DFT results

NbMo (P2/m) / TPSS / calculated band gap 0.00 eV
trigonal VMoN2 (#164), +2% uniaxial strain along [0001] / rSCAN / density of states within about 0.2 eV of the Fermi level 0.488 states/eV per atom / mean Fermi velocity 4.916 10⁵ m/s